Compound & System & Method & Remark & Result \\
\hline
amorphous In-Zn-O with In:Zn = 2:1 & O atom (bonded to 1 In and 3 Zn; 3.02 Å from the defect) at interstitial H (charge -1; as H on metal; nearest metals Zn at 1.6 Å, In at 2.1 Å, In at 3.1 Å, In at 3.6 Å and Zn at 3.6 Å) & HSE06 on r²SCAN geometries & such values missed their lab check; a learned potential made the glass; usually not the lowest form at this charge; the sign means little, as η is near 1 & ¹⁷O NMR quadrupolar coupling parameter C_Q 2.12 MHz \\
amorphous InGaZnO_x (In/Ga/Zn molar ratio 3/1/1) & O atom (neighbours Ga at 1.86 Å (which has 4 O), In at 2.14 Å (6 O), In at 2.19 Å (6 O), In at 2.39 Å (4 O); 3.27 Å from the defect) at an O vacancy holding one H (charge -1; as H on metal; the missing O was bonded to 2 In and 2 Zn; nearest metals Zn at 2.0 Å, In at 2.3 Å, In at 2.4 Å, Ga at 2.5 Å and Zn at 2.6 Å) & LAK on r²SCAN geometries & such values missed their lab check; a learned potential made the glass; it may ionize in a larger cell; metals trap two of the electrons, and in HSE06 such forms are almost never as stable as charge +1 & ¹⁷O NMR quadrupolar coupling parameter C_Q 2.63 MHz; ηQ 0.77 \\
a-InGaZnO4 & O atom (bonded to 2 Ga and 1 Zn; 3.91 Å from the defect) at interstitial H (charge -1; as a hydroxyl; nearest metals Ga at 2.5 Å, In at 2.7 Å, In at 2.9 Å, In at 2.9 Å and Zn at 3.0 Å) & HSE06 on r²SCAN geometries & such values missed their lab check; a learned potential made the glass; it may ionize in a larger cell; metals trap two of the electrons, and in HSE06 such forms are almost never as stable as charge +1; includes a lasting rearrangement of the glass & ¹⁷O NMR quadrupolar coupling parameter C_Q 5.80 MHz \\
amorphous In-Ga oxide (In:Ga = 2:1) & O atom (bonded to 3 In and 1 Ga at 1.95 to 2.40 Å), defect-free, quenched sample 1 & HSE06 on r²SCAN geometries & such values missed their lab check; a learned potential made the glass; the sign means little, as η is near 1 & ¹⁷O NMR quadrupolar coupling parameter C_Q -2.88 MHz \\
amorphous In-Ga-O with In:Ga = 1:5 & O atom (bonded to 2 Ga; to 3 Ga without the defect; 2.01 Å from the defect) at an O vacancy (charge +2; the missing O was bonded to 4 Ga; nearest metals Ga at 2.2 Å, Ga at 2.2 Å, Ga at 2.5 Å, Ga at 2.7 Å and Ga at 3.5 Å) & r2SCAN & such values missed their lab check; a learned potential made the glass & ¹⁷O NMR quadrupolar coupling parameter C_Q 5.60 MHz; ηQ 0.85 \\
amorphous InGaZnO_x (In/Ga/Zn molar ratio 2/2/1) & O atom (bonded to 3 In and 1 Zn; 3.22 Å from the defect) at interstitial H (charge -1; as a hydroxyl; nearest metals Ga at 2.7 Å, In at 2.7 Å, In at 2.8 Å, In at 2.9 Å and In at 3.1 Å) & HSE06 on r²SCAN geometries & such values missed their lab check; a learned potential made the glass; metals trap two of the electrons, and in HSE06 such forms are almost never as stable as charge +1 & ¹⁷O NMR quadrupolar coupling parameter C_Q -1.64 MHz \\
amorphous InGaZnO_x (In/Ga/Zn molar ratio 1/1/4) & O atom (bonded to 1 In, 1 Ga and 1 Zn; 3.78 Å from the defect) at interstitial H (charge -1; as a hydroxyl; nearest metals Zn at 2.4 Å, Zn at 2.4 Å, Ga at 3.1 Å, In at 3.4 Å and Ga at 3.4 Å) & HSE06 on r²SCAN geometries & such values missed their lab check; a learned potential made the glass; metals trap two of the electrons, and in HSE06 such forms are almost never as stable as charge +1 & ¹⁷O NMR quadrupolar coupling parameter C_Q 5.33 MHz \\
amorphous InGaZnO_x (In/Ga/Zn molar ratio 2/1/1) & O atom (bonded to 1 In, 1 Ga and 1 Zn at 1.83 to 2.09 Å), defect-free, melt-quenched sample 1 & r2SCAN & such values missed their lab check; a learned potential made the glass & ¹⁷O NMR quadrupolar coupling parameter C_Q 5.18 MHz; ηQ 0.83 \\
amorphous InGaZnO_x (In/Ga/Zn molar ratio 4/2/3) & O atom (bonded to 1 In and 2 Ga; 3.70 Å from the defect) at an O vacancy (charge +2; the missing O was bonded to 1 Ga and 2 Zn; nearest metals Zn at 2.0 Å, Ga at 2.1 Å, Zn at 2.3 Å, In at 3.5 Å and Ga at 3.6 Å) & LAK on r²SCAN geometries & such values missed their lab check; a learned potential made the glass & ¹⁷O NMR quadrupolar coupling parameter C_Q 4.15 MHz \\
amorphous InGaZnO_x (In/Ga/Zn molar ratio 3/1/2) & O atom (of a hydroxyl; neighbours In at 2.17 Å (which has 6 O), In at 2.27 Å (5 O); H at 0.966 Å; 0.97 Å from the defect) at an O vacancy holding two H (charge +2; as one H on metal and a hydroxyl; the missing O was bonded to 2 In and 1 Ga; nearest metals Ga at 1.8 Å, In at 2.2 Å, In at 2.4 Å, Ga at 3.4 Å and Zn at 3.5 Å) & LAK on r²SCAN geometries & such values missed their lab check; a learned potential made the glass & ¹⁷O NMR quadrupolar coupling parameter C_Q -6.90 MHz; ηQ 0.41 \\
amorphous InGaZnO_x (In/Ga/Zn molar ratio 3/2/1) & O atom (bonded to 4 In at 2.06 to 2.18 Å), defect-free, melt-quenched sample 1 & LAK on r²SCAN geometries & such values missed their lab check; a learned potential made the glass & ¹⁷O NMR quadrupolar coupling parameter C_Q -1.95 MHz \\
a-In2O3 & O atom (neighbours In at 2.07 Å (which has 5 O), In at 2.17 Å (6 O), In at 2.24 Å (6 O); 2.66 Å from the defect) at an O vacancy (charge +2; the missing O was bonded to 4 In; nearest metals In at 2.1 Å, In at 2.2 Å, In at 2.3 Å, In at 2.7 Å and In at 3.5 Å) & LAK on r²SCAN geometries & such values missed their lab check; a learned potential made the glass; the structure isn't a minimum in HSE06; includes a lasting rearrangement of the glass & ¹⁷O NMR quadrupolar coupling parameter C_Q 4.11 MHz; ηQ 0.71 \\
amorphous Ga-Zn-O with Ga:Zn = 1:1 & O atom (bonded to 3 Ga; 2.38 Å from the defect) (the lower in coupling of 2 such) at interstitial H (charge -1; as a hydroxyl; nearest metals Ga at 2.4 Å, Zn at 2.4 Å, Ga at 2.7 Å, Ga at 2.8 Å and Ga at 2.8 Å) & LAK on r²SCAN geometries & such values missed their lab check; a learned potential made the glass; metals trap two of the electrons, and in HSE06 such forms are almost never as stable as charge +1; includes a lasting rearrangement of the glass & ¹⁷O NMR quadrupolar coupling parameter C_Q 4.57 MHz \\